Calculated properties

When Ta2WB2 (P4/mbm) is calculated with r²SCAN, the states at the Fermi level is 0.19 per eV per atom. When tetragonal VNi<sub>5</sub>In (P4/mmm) is calculated with r²SCAN, the states at the Fermi level is 0.34 per eV per atom. When tetragonal Sc<sub>2</sub>HfRh<sub>9</sub> (P4/mmm) is calculated with r²SCAN, the states at the Fermi level is 0.92 per eV per atom. When tetragonal Pt<sub>5</sub>InSi (P4/mmm) is calculated with r²SCAN, the states at the Fermi level is 0.42 per eV per atom. When Ru5Al6 (Immm) is calculated with r²SCAN, the states at the Fermi level is 0.62 per eV per atom. When rhombohedral La<sub>3</sub>Ir<sub>8</sub>In (R3m) is calculated with r²SCAN, the states at the Fermi level is 1.17 per eV per atom. When rhombohedral AlTeS<sub>2</sub> (R-3m) is calculated with r²SCAN, the states at the Fermi level is 0.27 per eV per atom. We ran r²SCAN on orthorhombic Zr<sub>3</sub>Ir<sub>2</sub>CuZnAl<sub>2</sub> (Amm2) and found that its states at the Fermi level is 0.43 per eV per atom. We ran r²SCAN on monoclinic Ba<sub>3</sub>Zn<sub>2</sub>Ge<sub>2</sub> (C2/m) and found that its states at the Fermi level is 0.51 per eV per atom. We ran r²SCAN on tetragonal HfRhIrGa (I-4m2) and found that its states at the Fermi level is 0.21 per eV per atom. We ran r²SCAN on orthorhombic AgAu (Pmmn) and found that its states at the Fermi level is 0.27 per eV per atom. We ran r²SCAN on MgNiB4 (Cmmm) and found that its states at the Fermi level is 0.30 per eV per atom. We ran r2SCAN+rVV10 on orthorhombic GdSb<sub>2</sub> (Cmce) and found that its states at the Fermi level is 0.25 per eV per atom. When tetragonal TaNbMnRu (P4mm) is calculated with r²SCAN, the states at the Fermi level is 0.44 per eV per atom. We ran r²SCAN on Ni₂NdSb₂ (P4/nmm) and found that its states at the Fermi level is 0.41 per eV per atom. We ran r²SCAN on SrCa2LaAg4 (R-3m) and found that its states at the Fermi level is 0.65 per eV per atom. When Y2MgCo (P4/mmm) is calculated with r²SCAN, the states at the Fermi level is 0.36 per eV per atom. When orthorhombic Y<sub>3</sub>ScTe<sub>4</sub> (Cmmm) is calculated with r2SCAN+rVV10, the states at the Fermi level is 0.66 per eV per atom. When Y3P2Te (P-3m1) is calculated with r²SCAN, the states at the Fermi level is 0.22 per eV per atom. We ran r2SCAN+rVV10 on monoclinic La<sub>6</sub>As<sub>3</sub>TeSe<sub>2</sub> (C2/m) and found that its states at the Fermi level is 0.41 per eV per atom. When AuAg₁₄Te (Amm2) is calculated with r²SCAN, the states at the Fermi level is 0.28 per eV per atom. When monoclinic Zn<sub>3</sub>Al<sub>7</sub> (C2/m) is calculated with r²SCAN, the states at the Fermi level is 0.35 per eV per atom. We ran r²SCAN on monoclinic Sm<sub>4</sub>Mg<sub>7</sub>Ge<sub>6</sub> (C2/m) and found that its states at the Fermi level is 0.41 per eV per atom. When hexagonal HfNb<sub>3</sub>S<sub>6</sub> (P6<sub>3</sub>22) is calculated with r²SCAN, the states at the Fermi level is 0.37 per eV per atom.